amorphous Al2O3 surface with an OH density of 7.2 nm⁻², reaction C8H17S* → C8H16 + SH* at a full inhibitor layer of 1-octanethiol (bound by OctSH + OH* → C8H17S* + H2O; 4.5 per nm²), lateral cell area: 1.11 nm²; r2SCAN+rVV10 (remark: one patch of a glass that a learned potential made; the slab has a lower form); d_TS(H–S) of the bond formed in the reaction: 2.21 angstrom; d_TS(S–C) of the bond cleaved in the reaction: 2.80 angstrom; d_TS(C–H) of the bond cleaved in the reaction: 1.24 angstrom; lower bound on the magnitude of the imaginary vibrational frequency at the transition state: 881 cm⁻¹